DFT results

W (Im-3m), randomly placed Ni atoms on W sites, 3.0 per 100 lattice sites, atoms at rest, averaged over directions by LDA + Kubo-Greenwood on PBEsol geometries -> residual electrical resistivity 20.5 μΩ cm, residual resistivity per unit defect concentration 6.8 μΩ cm per % of sites